Calculated properties

We ran DFT-LDA on a two-dimensional (2D) nanosheet of NbS₂Se₂Sn and found that its mean density of states in a window of roughly ±0.2 eV centred on EF is 0.408 states/eV per atom.
We ran HSE06@PBE on BiCa₂O₆Ta (space group I4/m, #87) and found that its theoretical minimum vertical band gap is 3.744 eV.
We ran PBE+D3(BJ) on PtSe₄Zr (space group P2/m, #10) and found that its K0 is 41 GPa.
When Ga₄InN₅ (space group R3m, #160) is calculated with SevenNet-0 (machine-learned potential), the K0 is 164 GPa.
When AlGaO₃ (space group R3c, #161) (+0.5% biaxial strain in the (0001) plane) is calculated with DFT-LDA, the direction-averaged hole mass mh (harmonic mean) is 1.512 m₀, the total energy per atom referenced to zero strain is 0.646 meV/atom and the mean biaxial stress (tension positive) is 2.689 GPa.
We ran DFT (r2SCAN) on Sr3Sn2O7 (space group I4/mmm) and found that its direction-averaged hole mass mh (harmonic mean) is 1.346 m₀.
We ran PET-MAD-S 1.6 (machine-learned potential) on N₂ScY (space group P4/mmm, #123) (+1.6% uniaxial strain along [110], other dimensions held) and found that its total energy per atom referenced to zero strain is 3.354 meV/atom and its longitudinal stress in uniaxial tension (+) or compression (−) is 4.935 GPa.
We ran PBE+D3(BJ) on In2SeS (space group R3m) (+1.5% biaxial strain in the (0001) plane, other dimensions held) and found that its avg. NN distance rNN is 2.614 Å, its distance from indium to the closest atom in its first coordination shell is 2.572 Å and its d_max from In to its first coordination shell is 2.806 Å.
We ran DFT (PBE) on BaHf₂O₆Pb (space group Pmm2, #25) and found that its theoretical minimum vertical band gap is 3.604 eV.
When Cd₃Ga₂Pt₃ (space group Pmm2, #25) (+1.6% uniaxial strain along [001]) is calculated with PET-OMat-S (machine-learned potential), the V/N is 19 Å³/atom.
We ran DFT-LDA on OSSn (space group P4̄m2, #115) and found that its V/N is 18 Å³/atom.
We ran DFT (PBE) on BaSrHf2O6 (space group Fm-3m) and found that its calculated density is 7.782 g/cc and its avg. NN distance rNN is 2.256 Å.